hcp Co, migration of the Cu_{Co}–V_{Co} pair, path: the lowest for long-range travel
functional: RPBE
remark: a rival form or path lies close; this method missed its lab check
lowest principal component of the activation elastic dipole tensor, transition state minus the orientation average of the ground state (positive if the crystal expands): -1.1 eV
ΔP_2 (ΔP_1 ≤ ΔP_2 ≤ ΔP_3), principal values of the saddle-point elastic dipole minus the orientation-averaged ground-state dipole, positive = expansive: -0.8 eV
largest principal value of the saddle-point elastic dipole tensor relative to the orientationally averaged ground-state dipole tensor (positive for lattice expansion): 8.5 eV

surface reaction Sc(CH3)Br2(ads) + H(ads) → ScBr2(ads) + CH4(ads) on Al/Sc-terminated Al3Sc(111)
functional: harmonic transition-state theory on r2SCAN+rVV10//rev-vdW-DF2
remark: the same calculation in rev-vdW-DF2 missed its lab check on barriers; the saddle is only one stage's, and another may be higher; DFT didn't follow the whole path
log10 of the site-normalized forward rate constant in s⁻¹ at unit coverages, 200 °C: 3.9
log10 of the site-normalized forward rate constant in s⁻¹ at unit coverages, 300 °C: 5.5
log10 of the site-normalized forward rate constant in s⁻¹ at unit coverages, 400 °C: 6.7
log10 of the site-normalized backward rate constant in s⁻¹ at unit coverages, 300 °C: 5.8

gas-phase reaction HfCp2(NMe2)2 → HfCp2H(NMe2) + MeN=CH2
functional: ωB97M(2)//PBE0-D3(BJ)
remark: not checked against measurements
ΔH_rxn at 298 K: 152.9 kJ/mol

atomic Ni adsorbed on Ni/Si-terminated NiSi(111)
functional: rev-vdW-DF2
shortest Ni-Si distance (adsorbate Ni, surface Si): 2.20 Å
shortest Ni-Ni bond length at the adsorbate/surface interface: 2.44 Å

the aqueous cleavage of the Si-Si bond of SiHF2-SiH3 (a cluster model of silicon) by water, 3 further explicit waters, in pure water, associative path
functional: DLPNO-CCSD(T)/CBS//B3LYP-D4 plus ωB97M-V/SMD solvation
remark: this method missed its lab check
G_rel of the reactant complex (RC) at 25 °C, with the infinitely separated reactants set to zero: 21.9 kJ/mol
first transition-state Gibbs energy referenced to infinitely separated reactants (silicon–oxygen bond formation and 2 hydrogen transfers, 25 °C): 65.1 kJ/mol
relative Gibbs energy of the intermediate adduct (25 °C, separated reactants taken as zero): 38.5 kJ/mol
TS2 free energy relative to the sum of the isolated reactants (Si-Si breaking, transfer of 3 H, T = 25 °C): 100.3 kJ/mol
ΔG(separated reactants → product complex) at 25 °C: -103.1 kJ/mol

amorphous mixed oxide of indium, gallium and zinc in the atomic proportions 3:1:2, In atom (bonded to 6 O at 2.09 to 2.32 Å), melt-quench model no. 5, without defects
functional: r2SCAN with semicore states
remark: such values missed their lab check, which had only other elements; a learned potential made the glass
¹¹⁵In quadrupolar coupling constant C_Q: -272 MHz

Cu (space group Fm-3m, #225), W-S complex formed by replacing two Cu atoms with one W and one S, 108-site supercell, pair separation 4.55 Å, lattice-site separation 4.37 Å, 2 common host neighbors
functional: r2SCAN
minimum S-Cu distance: 2.45 Å
distance of the sulfur atom from its nominal lattice position: 0.16 Å

gas-phase reaction B(NEtMe)3 + NH3 → B(NH2)(NEtMe)2 + HNEtMe
functional: r2SCAN-D4//PBE0-D3(BJ)
remark: not checked against measurements
ΔH_rxn at 298 K: -0.9 kJ/mol

α-quartz SiO2 (space group P3221), As on Si's site next to B on Si's site, charge -1, spin 1/2, about C1 symmetry, nucleus: Si with 4 O at 1.60 to 1.63 Å, 3.19 Å from the atom with the most spin
functional: HSE06
remark: this charge is never the stable one; the isotropic part lacks core polarization
²⁹Si isotropic hyperfine coupling constant: -5.52 MHz
anisotropic part b of the silicon-29 hyperfine interaction (where A∥ = a + 2b): -2.35 MHz

gas-phase ion-pair formation e⁻ + MoCl3(OEt) → MoCl2(OEt)⁺ + Cl⁻ + e⁻
functional: PBE0-D3(BJ)//ωB97X-D3(BJ)
remark: not checked against measurements
0 K thermochemical threshold energy: 7.74 eV

unsupported (100) nanosheet comprising 6 cationic layers of orthorhombic Pca21-Hf0.5Zr0.5O2, polarization along the c axis, alternating Hf/Zr layers, coverage of 3 H2O per 26 Å² on each surface
functional: r2SCAN+rVV10
remark: not checked against measurements
cation sublattice layer spacing L1–L2 (L1 at the positive face of the polarization P): 2.636 Å
cation sublattice layer spacing L2–L3 (L1 at the positive face of the polarization P): 2.626 Å
cation sublattice layer spacing L3–L4 (L1 at the positive face of the polarization P): 2.625 Å
cation sublattice layer spacing L4–L5 (L1 at the positive face of the polarization P): 2.624 Å
cation sublattice layer spacing L5–L6 (L1 at the positive face of the polarization P): 2.629 Å

underdense amorphous InGaZnO4 of density 5.24 g/cm³, Ga atom (bonded to 4 O at 1.81 to 1.88 Å), melt-quench model no. 4, without defects
functional: HSE06 on r2SCAN geometries
remark: such values missed their lab check; a learned potential made the glass
⁷¹Ga quadrupolar coupling constant C_Q: 15.0 MHz